We ran ωB97X-D3(BJ) on the transition state for conversion of SiHBr3 and H2 into SiH2Br2 and HBr by homogeneous vapor-phase protonolysis (via the spin-singlet route) and found that its Si-Br distance (breaking bond) is 2.61 Å, its Si-Br Mayer bond order (breaking bond) is 0.65, its H-H distance (breaking bond) is 0.92 Å, its H-H Mayer bond order (breaking bond) is 0.44, its Si-H distance (forming bond) is 1.67 Å and its Si-H Mayer bond order (forming bond) is 0.44.